According to PBE0+SOC, orthorhombic Rb2PdS2 in Immm has a calculated minimum vertical band gap of 3.562 eV.
According to WC, SrCuYSe3 in P21/m has a calculated minimum vertical band gap of 0.649 eV.
At the r²SCAN+D4 level, rhombohedral SrMg2P2O8 in R-3 (on the lattice of BaMg2P2O8) shows a calculated minimum vertical band gap of 6.074 eV.
According to hybrid DFT (HSE06), monoclinic AgCa2Br5 in C2/c has a calculated minimum vertical band gap of 3.475 eV.
At the HSE12 level, trigonal Cd3ZnS3Se in P3m1 shows a calculated minimum vertical band gap of 2.123 eV.
According to hybrid DFT (HSE06), orthorhombic In5P4Sb in Imm2 has a calculated minimum vertical band gap of 0.633 eV.
According to hybrid DFT (HSE06), Cs2PtCl2Br2 in Pmm2 (-3% biaxial strain in the (001) plane) has a calculated minimum vertical band gap of 3.338 eV, an energy difference ΔE with respect to the unstrained lattice of 5.231 meV per atom and a direction-averaged in-plane stress σ_ip (positive for tension) of -0.717 GPa.
According to GW (G0W0 from r²SCAN), rhombohedral In3GaAlP5 in R3m has a calculated minimum vertical band gap of 1.686 eV.
At the HSEsol level, orthorhombic Mg3CdS4 in Cmmm shows a calculated minimum vertical band gap of 2.589 eV.
At the evGW0@r²SCAN level, orthorhombic Al2S3 in Pbcn (on the lattice of Ga2S3) shows a calculated minimum vertical band gap of 4.026 eV. Experiment gives unstrained Al2S3 (P61) a band gap of 4.1 eV.
At the DFT (r2SCAN) level, ZnHfN2 in I-42d shows a calculated minimum vertical band gap of 3.094 eV.
At the HSEsol level, rhombohedral InGaZnO4 in R3m shows a calculated minimum vertical band gap of 2.841 eV. When InGaZnO4 (R-3m) is measured, the band gap is 3.5 eV (single crystal).